Computed values

Mn3Pd4Zn (I4/mmm), neutral Mn vacancy (next to 4 Mn and 8 Pd), 32-atom cell; N12; density of states within about 0.4 eV of the Fermi energy: 0.453 states/eV per atom; spin polarisation in the vicinity of the Fermi level: -1.47 %; net magnetic moment of the simulation cell (spin only): 4.582 μB; max. atomic spin moment ms: 3.838 μB
CsLiTeCl6 (No. 149), neutral interstitial cesium (Cs_{i}), 27-atom simulation cell, with respect to the elemental phases; DFT (LDA) (remark: doubtful: it includes the strain energy of another functional's geometry); ΔEf: -1.47 eV
CoFe(1 1 0) (No. 221), 9.9 Å thin film; LDA (VWN); density of states within about 0.2 eV of the Fermi energy: 0.748 states/eV per atom; spin polarisation in the vicinity of the Fermi level: -57.05 %; max. atomic spin moment ms: 2.784 μB
SrCaTe4(1 0 0) (No. 125), 6.8 Å thin film; DFT-r2SCAN; E_vac − E_CBM: 3.96 eV
Ga5Al3N5P3 (No. 156), silicon incorporated on the gallium sublattice (SiGa) (site 4 of 5), site fraction 1/15; DFT-r2SCAN; cell parameter a: 3.404 Å; unit cell dimension c: 22.56 Å; average bond length at the dopant site (4 nearest neighbors): 2.066 Å; volume change per atom: 0.173 %
Ga2Al3P5 (R3m), (11-20) surface, 7.7 Å film; r2SCAN-L (remark: doubtful: it includes the strain energy of another functional's geometry); E_surf: 0.94 J/m^2
RbGaSbH (P3m1), neutral Ne interstitial, 36-atom cell, from the pure elements; PET-OMat-S (machine-learned potential); ΔEf: 0.86 eV
Ag2ZnZrSe4 (No. 42); PET-OMat-S (machine-learned potential); cell volume per atom: 27.0 Å^3/atom
Sr2CuF6 (No. 64), neutral vacancy on the fluorine sublattice (VF) (3-fold site), supercell size: 36 atoms; PBEsol+DMFT; largest long-lived d-shell local moment in the paramagnetic state: 0.963 μB; maximum equal-time d-shell moment: 0.988 μB
Ta2Ru5As (No. 55); PET-MAD-S 1.6 (machine-learned potential); formation energy per atom: -0.38 eV/atom
Ti2Nb2C3N (No. 166); r2SCAN+SOC (remark: doubtful: it includes the strain energy of another functional's geometry); formation energy per atom: -1.10 eV/atom
Na2AgSbBr6 (No. 146), neutral vacancy on the bromine sublattice (VBr) (site 2 of 2), 30-atom simulation cell, with respect to the elemental phases; AM05 (remark: doubtful: it includes the strain energy of another functional's geometry); ΔEf: 2.63 eV
TiNiC (No. 189), neutral vacancy on the nickel sublattice (VNi), 27-atom simulation cell, with respect to the elemental phases; MACE-MPA-0 (machine-learned potential); ΔEf: 0.45 eV
PbSn2ZnSe4 (No. 10); DFT-HSE06; density of states within about 0.4 eV of the Fermi energy: 0.072 states/eV per atom
MnGeSe4 (No. 10), 2D sheet, 2 monolayers; PBEsol+DMFT; largest long-lived d-shell local moment in the paramagnetic state: 2.982 μB; maximum equal-time d-shell moment: 3.248 μB
WMo4Se10 (No. 8), 2D sheet, 2 monolayers; rVV10; calculated lowest direct bandgap: 1.335 eV; vs measured: bulk Mo0.8W0.2Se2 (alloy, P63/mmc): smallest direct gap 1.55 eV (single crystal, 300 K, A exciton transition energy, exciton binding not added, piezoreflectance)
cubic BAs, chlorine incorporated on the arsenic sublattice (ClAs), site fraction 1/27; PET-MAD-S 1.6 (machine-learned potential); substitution energy: 2.38 eV
InGa5Sb3Bi2As (No. 25); PET-MAD-S 1.6 (machine-learned potential); bulk modulus B: 46 GPa
Sc4InAlN6 (No. 6), neutral vacancy on the scandium sublattice (VSc) (site 1 of 4), 24-atom simulation cell, with respect to the elemental phases; DFT-PBEsol; ΔEf: 9.17 eV
SnPt3S4Se4 (Cm), neutral Pt vacancy (next to 3 S and 3 Se), 36-atom cell, from the pure elements; rVV10 (remark: doubtful: the cell, or its vacuum, may be too small for this result); ΔEf: 2.73 eV
Rb2CuAuCl6 (I4/mmm), (100) surface, 3.5 Å film; DFT-PBEsol; valence band maximum below the vacuum level: 5.34 eV
Mo3Ir (Pm-3n), Re substituting for Ir, 1 in 8; DFT-r2SCAN; substitution energy: 0.25 eV
Zr3Ti3SiAs2(10-10) (No. 189), 12.0 Å thin film; DFT-r2SCAN; E_surf: 1.97 J/m^2
Mg2Mo3O8 (P63mc), Na substituting for Mg (6-fold site), 1 in 4; DFT-PBEsol (remark: doubtful: this method may have relaxed the cell to another structure than the given one); density of states within about 0.4 eV of the Fermi energy: 0.315 states/eV per atom
LaGa3Al (No. 107); PET-OMAD-S (machine-learned potential) (remark: doubtful: it relaxed to a cell whose proportions differ from the given one's by over 8%); cell volume per atom: 20.0 Å^3/atom
InMnGaF6(11-20) (No. 149), 5.4 Å thin film; DFT-r2SCAN; valence band maximum below the vacuum level: 5.78 eV
TaNiGe(0 1 0) (No. 62), 5.6 Å thin film; DFT-r2SCAN; density of states within about 0.2 eV of the Fermi energy: 0.678 states/eV per atom
Pt4Cu3 (No. 139); SevenNet-l3i5 (machine-learned potential); VRH shear modulus G: 62.43 GPa; polycrystalline Young's modulus (Hill): 170.9 GPa; elastic stiffness c11: 326.9 GPa; elastic stiffness c12: 156.4 GPa; elastic stiffness c13: 197.9 GPa; elastic stiffness c33: 222.6 GPa
Ag2In2GeSe6 (Cc), neutral Ge vacancy, 44-atom cell; r2SCAN0; calculated largest Eg near the Fermi energy: 1.980 eV; calculated energy of the lowest unoccupied state relative to the highest occupied state: 1.980 eV; vs measured: undoped Ag2In2GeSe6 (Cc): optical gap 1.55 eV (single crystal, 300 K, at fixed absorption level 300 cm-1, optical transmission)
Ta2Pd4Ag2Hg (Cm); DFT-r2SCAN; density of states within about 0.4 eV of the Fermi energy: 0.487 states/eV per atom
Bi2Ge3O9 (No. 176), scandium incorporated on the bismuth sublattice (ScBi), site fraction 1/4; DFT (LDA) (remark: doubtful: it includes the strain energy of another functional's geometry); substitution energy: -5.58 eV
LaCu2SnSb (No. 67); r2SCAN+SOC; density of states within about 0.4 eV of the Fermi energy: 0.193 states/eV per atom